DFT results

the reaction MoCp(CO)2(NO)* → Mo(CO)2(NO)* + (Cp)* on Mo(110) precovered with 1.1 (Cp) per nm², 1.75 nm² cell
functional: harmonic transition-state theory on RPBE//rev-vdW-DF2
remark: DFT didn't follow the whole path; may be too fast, as any rise to the separated fragments isn't counted
decadic logarithm of the reactive sticking coefficient at 300 °C in the absence of blocking by the layer: -1.3

Al(111) with 0.9×10¹⁴ cm⁻² H adsorbed on the terrace, etch step *AlH + *H → AlH2(g) (the Al is an adatom, and takes H from the terrace), simulation cell with a 1.10 nm² cross-section parallel to the surface
functional: r2SCAN+rVV10
remark: the saddle may be that of another motion
Al-H separation at the saddle point (bond formed in the reaction): 3.41 Å
Al–H separation at the saddle point (shortest of 3 bonds broken in the reaction): 1.66 Å
Al–H separation at the saddle point (longest of 3 bonds broken in the reaction): 2.98 Å
lower bound on the imaginary frequency of the transition state: 408 cm⁻¹

GaMe3 adsorbed on bare α-quartz SiO2(0001), closed by siloxane bridges, not dissociated, surface concentration 0.70E14 cm-2
functional: ωB97M-V//r2SCAN+rVV10
remark: not checked against measurements
ΔE_ads (negative means binding): -0.53 eV

splitting of the germanium model compound Ge(OH)3-GeH3 at the Ge-Ge bond by the HF2⁻ anion in water, 3 extra explicit H2O, [etchant] = 1 M, associative pathway
functional: PBE0-D3(BJ)/SMD//B3LYP-D4
remark: this method missed its lab check; ωB97M-V's barriers for Ge and SiGe are far above those from measured etch rates
activation free energy at 25 °C (largest rise from the reactants or any earlier minimum): 135.4 kJ mol⁻¹
decadic logarithm of the Eyring–Polanyi rate per bond in s⁻¹ at 25 °C with etchant at 1 mol dm⁻³: -10.9

amorphous InGaZnO4 (cooled at 3 K/ps), Zn atom (bonded to 4 O at 1.87 to 2.08 Å), defect-free, quenched sample 5
functional: DFT (r2SCAN)
remark: such values missed their lab check; a learned potential made the glass
⁶⁷Zn quadrupole coupling C_Q (eQV_zz/h): -27.3 MHz
asymmetry ηQ of the quadrupole coupling tensor: 0.76

Cs + Au system (two neutral atoms in free space), lowest electronic state found, relative to the separated-atom limit
functional: scalar-relativistic PBE0
remark: not checked against measurements
interaction potential at an internuclear distance of 0.9 Å: 566.8 eV
interaction potential at an internuclear distance of 1 Å: 356.8 eV
interaction potential at an internuclear distance of 1.1 Å: 226.2 eV
interaction potential at an internuclear distance of 1.2 Å: 144.9 eV
interaction potential at an internuclear distance of 1.3 Å: 93.80 eV
interaction potential at an internuclear distance of 1.4 Å: 61.12 eV

Os-Al compound OsAl (space group Pm-3m, #221), Os randomly substituted for Al, defect-to-lattice-site ratio 6.1:100, corresponding to 12% of the aluminum positions
functional: DFT (PBEsol)
closest Al···Al contact: 2.87 Å
d_min(Al–Os): 2.51 Å
closest Os···Os contact: 2.47 Å

bare NiSi (010) substrate (Pnma axes, b < a, c), C atom (bonded to 3 H and C; one of 4 alike) of intact adsorbed SiH3(NiPr2), surface concentration Γ = 0.89 nm⁻²
functional: RPBE ΔSCF on r2SCAN+rVV10 geometries
remark: not checked against measurements; the thin slab distorts; the surface is metastable, as it has a lower form
C 1s XPS chemical shift vs. C bonded to 3 H and C in SiH3(NiPr2) vapor with the adsorbate-free substrate's work function added: -0.97 eV

bare ruthenium (0001) substrate, band of the in-plane vibration of H bonded to three Ru (2 modes per cell) at the reacting site before the step F* + H* → HF (earlier: HF dissociates at a bond to H), cell covering 1.0 square nanometres
functional: DFT (PBEsol)
remark: not checked against measurements
IIR per cell (E ⊥ surface): 0.0 km/mol

ZrO2:Tm (Pca2₁, 18.8% cation-site substitution, 4.69% of O sites vacant for charge balance), fully relaxed, single Zr26Tm6O61 SQS
functional: DFT (PBEsol)
remark: not checked against measurements; the polar phase is strongly distorted
mean electronic dielectric constant: 5.24

extra H atom at an interstitial site near the amorphous ZrO2/amorphous Al2O3 interface, depth of 2.2 Å in amorphous Al2O3 from interface 1, 1 O neighbor(s) in charge state +1, 1 Al neighbor(s) in charge state -1
functional: DFT (r2SCAN)
remark: one site in one model; the H stays a proton, with its electrons on the stack's own atoms; the same calculation in HSE06 missed its lab check
effective correlation energy U for defect charge q = 0: -1.23 eV

a free-standing (110) film of 6 cation layers cut from tetragonal (P42/nmc) HfO2, indexed on a 3.6 × 3.6 × 5.2 Å cell, bare, held to its symmetry
functional: one-shot HSE06 on r2SCAN+rVV10 orbitals and geometries
remark: not checked against measurements
total energy of the corresponding bulk phase relative to the bulk m-phase (P21/c): 155.5 meV per cation